Simulation summary

When a neutral Sc-on-In antisite (site 1 of 3) in YSc₂In₃N₆ (#99) (relative to the pure elements, supercell of 48 atoms) is calculated with PET-OMat-S (machine-learned potential), the E_form is -4.3 eV.

When a neutral Pd vacancy (site 1 of 4) in Pd9Cu2Zn (P4/mmm) (48-atom cell, from the pure elements) is calculated with PET-OMAD-S (machine-learned potential), the E_form is 1.3 eV.

We ran HSE on a neutral Sb vacancy (site 1 of 3) in Ca₂MgPd₃Sb₄ (#115) (relative to the pure elements, supercell of 30 atoms) (remark: doubtful: it includes the strain energy of another functional's geometry) and found that its E_form is 0.9 eV.

When a neutral P-on-Al antisite (site 1 of 4) in In₂Al₄PSb₅ (#1) (relative to the pure elements, supercell of 24 atoms) is calculated with MS1 (remark: doubtful: it includes the strain energy of another functional's geometry), the E_form is 2.1 eV.

We ran r²SCAN+D3(BJ)-ATM on a neutral As vacancy (next to 4 Nb and 2 Ta) in TaNb₇As₃P₅ (#5) (relative to the pure elements, supercell of 32 atoms) and found that its E_form is 4.2 eV.

When a neutral Ti vacancy in TiTaNb₃ (#2) (relative to the pure elements, supercell of 30 atoms) is calculated with HSE (remark: doubtful: it includes the strain energy of another functional's geometry), the E_form is 3.1 eV.

We ran BEEF-vdW on a neutral Hf-on-Cu antisite in Hf₄CuZn (#124) (relative to the pure elements, supercell of 24 atoms) (remark: doubtful: it includes the strain energy of another functional's geometry) and found that its E_form is 1.3 eV.

We ran DFT-LDA on neutral interstitial H in rock-salt YSe (#225) (Se-rich limit, 32-atom supercell) (remark: doubtful: it includes the strain energy of another functional's geometry) and found that its E_form is -0.3 eV.

We ran MACE-MPA-0 (machine-learned potential) on a neutral N vacancy (next to 4 In and 2 Y) in Y3ScIn4N8 (Cm) (32-atom cell, from the pure elements) and found that its E_form is 1.4 eV.

We ran GGA-PBEsol on a neutral Pt-on-Ge antisite (3-fold site) in La₃Pt₂Pd₂Ge₄ (#71) (relative to the pure elements, supercell of 33 atoms) and found that its E_form is 0.2 eV.

When a neutral B interstitial in Mg5Pt6Ni (Immm) (36-atom cell, from the pure elements) is calculated with GGA-PBEsol, the E_form is -0.6 eV.

We ran r²SCAN+SOC on a neutral Si vacancy (9-fold site) in YRh₆Si₄ (#187) (relative to the pure elements, supercell of 33 atoms) (remark: doubtful: it includes the strain energy of another functional's geometry) and found that its E_form is 4.4 eV.

When a neutral Si vacancy in TiRh₂Si (#139) (relative to the pure elements, supercell of 32 atoms) is calculated with r²SCAN, the E_form is 2.0 eV.

We ran HSE on a neutral Y vacancy in YRuIrSi₂ (#119) (relative to the pure elements, supercell of 25 atoms) (remark: doubtful: it includes the strain energy of another functional's geometry) and found that its E_form is 5.4 eV.

When a neutral Au-on-Ag antisite (site 3 of 7) in Au₃Ag₇In₂ (#156) (relative to the pure elements, supercell of 48 atoms) is calculated with GGA-PBEsol, the E_form is -0.1 eV.

When a neutral Ni vacancy (8-fold site) in Pt₂Ni₃Al₅ (#123) (relative to the pure elements, supercell of 40 atoms) is calculated with vdW-DF2 (remark: doubtful: it includes the strain energy of another functional's geometry), the E_form is 0.5 eV.

We ran SOGGA on a neutral Ba vacancy in Ba₂YbTaO₆ (#139) (relative to the pure elements, supercell of 30 atoms) (remark: doubtful: it includes the strain energy of another functional's geometry) and found that its E_form is 8.9 eV.

When a neutral Li vacancy in a sheet of LiSnBr₃ (relative to the pure elements, supercell of 20 atoms) is calculated with r²SCAN, the E_form is 3.5 eV.

We ran r²SCAN on neutral interstitial Ar in TaSe₄ (#15) (Se-rich limit, 30-atom supercell) and found that its E_form is 2.0 eV.

When a neutral Se vacancy (site 3 of 3) in HgZn₅Se₃Te₃ (#156) (relative to the pure elements, supercell of 36 atoms) is calculated with r²SCAN, the E_form is 1.9 eV.

When a neutral Ag-on-Ir antisite (14-fold site) in Sc₄Ir₃Ag (#166) (relative to the pure elements, supercell of 32 atoms) is calculated with PET-MAD-S 1.6 (machine-learned potential), the E_form is 1.7 eV.

We ran r²SCAN on a neutral Ga vacancy in In₃GaAs₃Sb (#160) (relative to the pure elements, supercell of 32 atoms) (remark: doubtful) and found that its E_form is 2.7 eV.

When a neutral Ca vacancy in CaCuSn (#157) (relative to the pure elements, supercell of 27 atoms) is calculated with r²SCAN+SOC (remark: doubtful: it includes the strain energy of another functional's geometry), the E_form is 2.5 eV.

When a neutral Cd vacancy (site 3 of 5) in Cd5ZnSe5Te (Pmm2) (24-atom cell, from the pure elements) is calculated with DFT-LDA, the E_form is 2.5 eV.

When a neutral Hf-on-Sn antisite (site 1 of 2) in HfSnS4 (P3m1) (48-atom cell, from the pure elements) is calculated with r²SCAN+D3(BJ), the E_form is -3.3 eV.

When a neutral V vacancy (next to 4 V and 4 W) in V3W (Fm-3m) (32-atom cell, W-rich) is calculated with GGA-PBEsol, the E_form is 3.1 eV.

When a neutral Rh-on-Y antisite (next to 3 Mg, 12 Rh and 1 Y) in MgY₃Rh₈ (#8) (relative to the pure elements, supercell of 36 atoms) is calculated with MACE-MPA-0 (machine-learned potential), the E_form is 3.1 eV.

When a neutral N-on-C antisite (3-fold site) in K₃CuC₄N₄ (#161) (relative to the pure elements, supercell of 24 atoms) is calculated with GGA-PBEsol, the E_form is 0.9 eV.

We ran r²SCAN on a neutral N vacancy (next to 1 Hf, 2 Ti and 3 Zr) in HfZr2TiN4 (C2/m) (32-atom cell, from the pure elements) and found that its E_form is 3.3 eV.

We ran HSE on a neutral Mg vacancy (next to 1 Ir, 3 Mg and 12 Zn) in Mg₃IrZn₈ (#8) (relative to the pure elements, supercell of 36 atoms) (remark: doubtful: it includes the strain energy of another functional's geometry) and found that its E_form is 1.1 eV.

When a neutral Cu-on-W antisite (14-fold site) in W₂RuCuAl₄ (#25) (relative to the pure elements, supercell of 32 atoms) is calculated with MS-PBEl (remark: doubtful: it includes the strain energy of another functional's geometry), the E_form is -0.4 eV.

When a neutral Se vacancy (site 1 of 4) in Pt4S3Se4Te (Cm) (24-atom cell, from the pure elements) is calculated with optB88-vdW (remark: doubtful: it includes the strain energy of another functional's geometry), the E_form is 1.3 eV.